When initially bare Mo(100), after adsorbing 10.1 H per nm² (0.79 nm² cell) is calculated with r2SCAN+rVV10 (remark: from a provisional projection; r2SCAN+rVV10's magnetism here may be an artefact), the ⟨ICOHP⟩ of H–Mo bonds, added H bound to 2 Mo is -2.22 eV and the average covalent bond order ICOBI between H and Mo for newly added H bonded to 2 Mo is 0.35.